DFT results

With r2SCAN on r2SCAN+rVV10 geometries, we obtain for a surface Mo atom (bonded to 10 Mo, and to S of the adsorbate; level with the adsorbate-free surface's top heavy atom; one of 3 alike) beside reacted HexSH (split into C6H13S (on Mo) and H (on Mo)) on bare Mo(110) (coverage 0.89 per nm²) (remark: other products may be lower) a Bader charge of Mo (ground state) of 0.11 e, a Bader charge of Mo (with the core hole, counting its charge) of -0.33 e and a range of the initial-state Mo 3d5/2 shifts over the like atoms (highest less lowest) of 0.18 eV.